Simulation summary

Calculations on Sc3O4At [P4/mmm] with DFT (r2SCAN) yield an average electron effective mass of 0.71 m₀.

Calculations on Ca2TiO4 [P4122] (ε = +1.5% along [001], all other strain components zero) with DFT (PBEsol) yield an average electron effective mass of 1.36 m₀.

With mTASK, we obtain for PbAl2ZrO6 [R32] an average electron effective mass of 1.34 m₀.

With DFT (r2SCAN), we obtain for Cd7STe6 [I-4m2] (on the lattice of Hg7STe6) an average electron effective mass of 0.09 m₀.

With rVV10, we obtain for Na2H16SO12 [P-1] (under biaxial strain of +2.25% in the (001) plane, other dimensions fixed) an average electron effective mass of 0.51 m₀.

With hybrid DFT (HSE06), we obtain for BaGa2P2O7 [R32] (in the BaGa2B2O7 lattice) (remark: doubtful: a control may not isolate what it is meant to, or may not be quite as described) an average electron effective mass of 2.07 m₀.

Calculations on C8H6Te2 [P21/c] with optB88-vdW (remark: doubtful) yield an average electron effective mass of 2.46 m₀.

With DFT (PBEsol), we obtain for Li2Lu2Pd2SnSi [R3m] (in the Li2Lu2Pd2SiGe lattice) an average electron effective mass of 0.49 m₀.